DFT results

When SnSi3O6 (R3) (R3 configuration, 50% heteroatomic pairs) is calculated with hybrid DFT (HSE06), the calculated band gap is 1.82 eV.
When C6H4ClN3 (P-1) is calculated with HSE06+D3(BJ), the calculated band gap is 3.65 eV.
We ran GW (G₀W₀@r2SCAN) on Ag4HgGe2Te7 (Cc) and found that its calculated band gap is 0.56 eV.
When Si2CO6 (C222) is calculated with DFT (r2SCAN), the calculated band gap is 6.68 eV.
When HfSn2PtS8 (P3m1) (+3.6% biaxial strain in the (0001) plane) is calculated with hybrid DFT (HSE06), the calculated band gap is 1.35 eV.
When barium tin chloride (BaSnCl4) (P4/mmm) is calculated with hybrid DFT (HSE06), the calculated band gap is 3.50 eV.
When tantalum manganese selenide (TaMnSe5) (P21/m) (uniaxial strain ∥ [010]: -0.75%) is calculated with r2SCAN+rVV10 (remark: not the ground state), the calculated band gap is 0.00 eV.
We ran hybrid DFT (HSE06) on KNbO3 (Amm2) (+3% shear strain between [001] and [100]) (remark: doubtful: the cells may differ in a second way, such as a distortion that only some of them made, so their differences needn't come from the stated change) and found that its calculated band gap is 3.66 eV.